Calculations on F(Se) in orthorhombic AuBaLaS₂Se (space group Cmcm, no. 63) with r2SCAN+rVV10 with HSE06 band edges yield a zero-phonon line energy E_ZPL for capture of an electron by the defect with charge 0 of 1.33 eV, a dFC (electron capture, initial charge state 0) of 0.90 eV, an avg. phonon energy (e⁻ capture at q = 0) of 16 meV and a classical activation energy for non-radiative electron capture by a centre of charge 0 of 0.05 eV.
With r2SCAN with HSE06 band edges, we obtain for Al(Zr) in cubic OSZr (space group P2₁3, no. 198) (remark: further charges may be stable) an acceptor level (0/−) above Ev of 0.74 eV and an acceptor level (0/−) below Ec of 2.80 eV.
With r2SCAN, we obtain for L12 Ir₃Nb(100) (terminated by a half layer of Ir, with NbIr beneath) a work function of 4.5 eV.
Calculations on V(O) in tetragonal Ba₄Hf₃O₁₀ (space group I4/mmm, no. 139) (4e (0, 0, 0.07)) with r2SCAN with HSE06 band edges (remark: further charges may be stable) yield an emission linewidth at 300 K for hole capture by the +1 charge state of 0.59 eV.